First-principles data

reaction CH₃NCH₂* + O* → CH₃NCH* + OH* on the Mo(111) surface | optB88-vdW//rev-vdW-DF2 (remark: not checked against measurements) | reaction energy with each species adsorbed separately: 0.57 eV
ligand-elimination step Ru(C₂H₅)* + H* → Ru* + C₂H₆* on Ru(10-11) | RPBE//rev-vdW-DF2 (remark: this method puts whole depositions too far uphill) | reaction energy with each species adsorbed separately: 0.60 eV
a-SiO₂ (4.1 OH/nm²), reaction O-H* + HfCl4 → O-HfCl3* + HCl at a full inhibitor layer of trimethoxy(propyl)silane (bound by Si(nPr)(OMe)3 + H* → SiC5H13O2* + CH4O; 2.8 per nm²), less one molecule per cell,, 1.45 nm² supercell | rev-vdW-DF2//r2SCAN+rVV10 (remark: not checked against measurements; one patch of a glass that a learned potential made; the slab has a lower form) | ΔE, separated reactants → adsorbed products: -0.97 eV
the reaction O2* → 2 O* on Ir(111) precovered with 1.2 (MeCp) per nm², 1.61 nm² cell | rev-vdW-DF2 (remark: not checked against measurements) | reaction energy with each species adsorbed separately: -2.25 eV